First-principles data

- monoclinic Ru5Rh (C2/m): r2SCAN (remark: doubtful: it includes the strain energy of another functional's geometry) formation energy 0.1 eV per atom
- tetragonal Pb8Se3STe4 (I4/mmm): PBEsol formation energy -0.4 eV per atom
- monoclinic NbMoS4 (C2/m), 2D sheet, 1-layer-thick film: PBE (remark: doubtful: it includes the strain energy of another functional's geometry) formation energy -1.0 eV per atom
- rhombohedral NaMoSO (R3m): AM05 (remark: doubtful: it includes the strain energy of another functional's geometry) formation energy -1.2 eV per atom
- SnGeSi2O8 (C2): PBE formation energy -2.1 eV per atom
- orthorhombic ZrTiGe2O8 (Immm): PBE (remark: doubtful: it includes the strain energy of another functional's geometry) formation energy -2.3 eV per atom
- trigonal PtSeTe (P3m1): LDA (remark: doubtful: it includes the strain energy of another functional's geometry) formation energy -0.3 eV per atom
- tetragonal Li2ClF (P4/mmm): r2SCAN+D3(BJ) (remark: doubtful: it includes the strain energy of another functional's geometry) formation energy -2.5 eV per atom
- 3R-InSe, 2D sheet, 1-layer-thick film: SevenNet-0+D3(BJ) (machine-learned potential) formation energy -0.4 eV per atom
- rhombohedral SnBiSbTe4 (R3m): r2SCAN+rVV10 (remark: doubtful: it includes the strain energy of another functional's geometry) formation energy -0.2 eV per atom
- VCo2NiSi2 (P21/m): PBEsol formation energy -0.6 eV per atom
- CsK3Ag4O4 (Imm2): LDA formation energy -0.9 eV per atom